At the r²SCAN level, In3Ga2Sb4As (R3m) (remark: doubtful: it includes the strain energy of another functional's geometry) shows a formation energy from the elements of -0.2 eV atom⁻¹.
According to PET-MAD-S 1.6 (machine-learned potential), ordered K₀.₅Na₀.₅I (R3̄m) has a formation energy from the elements of -1.7 eV atom⁻¹.
According to LDA, NbMoS₂Se₂ (P3m1) has a formation energy from the elements of -1.0 eV atom⁻¹.
According to PW91, Cs₂Al₂SO₃ (R3̄m) has a formation energy from the elements of -2.3 eV atom⁻¹.
As measured, TiAl3 (I4/mmm) has a formation enthalpy of -149.6 kJ/mol (from fcc Al and alpha-Ti). At the GGA-PBE level, D022 TiAl3 (I4/mmm) shows a formation energy from the elements of -0.4 eV atom⁻¹.
According to LDA, VSSe (P-6m2) (remark: doubtful: it includes the strain energy of another functional's geometry) has a formation energy from the elements of -0.9 eV atom⁻¹.
At the GGA-PBE level, HfZrSe4 (P-4m2) shows a formation energy from the elements of -1.1 eV atom⁻¹.
At the WC level, InWN2 (P63/mmc) (remark: doubtful: it includes the strain energy of another functional's geometry) shows a formation energy from the elements of -0.3 eV atom⁻¹.
At the PW91 level, antiperovskite Mn₃GaC (remark: doubtful: it includes the strain energy of another functional's geometry) shows a formation energy from the elements of -0.1 eV atom⁻¹.
Experimentally, CdTe (zincblende, F-43m) has a formation enthalpy of -22.1 kcal/mol. According to PET-OMat-S (machine-learned potential), wurtzite CdTe (initially wurtzite) has a formation energy from the elements of -0.5 eV atom⁻¹.
According to GGA-PBE, ordered Ge₀.₆₂₅Si₀.₃₇₅ (P3m1) has a formation energy from the elements of 0.0 eV atom⁻¹.
According to GGA-PBEsol, GeSiCSn (Cm) has a formation energy from the elements of 0.4 eV atom⁻¹.
According to LDA, FeTaTe₄ (P2/m) (remark: doubtful: it includes the strain energy of another functional's geometry) has a formation energy from the elements of -0.1 eV atom⁻¹.
In the lab, ZnSe (F-43m) shows a formation enthalpy of -38 kcal/mol (298 K). According to PBE+D3(BJ), wurtzite ZnSe (remark: doubtful: it includes the strain energy of another functional's geometry) has a formation energy from the elements of -0.7 eV atom⁻¹.
At the GGA-PBE level, PtNi₃Ge₂Si₂ (P4mm) shows a formation energy from the elements of -0.3 eV atom⁻¹.
At the GGA-PBE level, Ga3AlNSb3 (P3m1) shows a formation energy from the elements of 0.1 eV atom⁻¹.
According to GGA-PBE, AgCu₅Al₆ (Pmmm) has a formation energy from the elements of -0.1 eV atom⁻¹.
At the PBE+D3(BJ) level, Nb₃ReS₈ (R3m) shows a formation energy from the elements of -1.1 eV atom⁻¹.
At the WC level, Zn6S5Se (P3m1) (remark: doubtful: it includes the strain energy of another functional's geometry) shows a formation energy from the elements of -0.8 eV atom⁻¹.
Measurements on GaSb (F-43m) find a formation enthalpy of -41.8 kJ/mol (298 K). According to rev-vdW-DF2, rock-salt GaSb has a formation energy from the elements of 0.0 eV atom⁻¹.
According to GGA-PBEsol, La₃Ti₂FeO₉ (P4/mmm) has a formation energy from the elements of -3.0 eV atom⁻¹.
According to GGA-PBEsol, ScBa₂BiO₆ (Fm3̄m) (P4/mmm atomic arrangement with 100% mixed pairs) has a formation energy from the elements of -2.5 eV atom⁻¹.
According to GGA-PBE, SnGe3Se4 (Cm) (remark: doubtful: it includes the strain energy of another functional's geometry) has a formation energy from the elements of -0.3 eV atom⁻¹.
According to GGA-PBE, CrCoAs (P6̄2m) (remark: not the ground state) has a formation energy from the elements of -0.1 eV atom⁻¹.